DFT results

Crystal	Space group	Theory	Density ρ [g cm⁻³]	Signed distance to the hull of all other phases (positive above) [meV atom⁻¹]
tetragonal Ba3Ta2O7	I4/mmm, no. 139	HSE06	8.20	90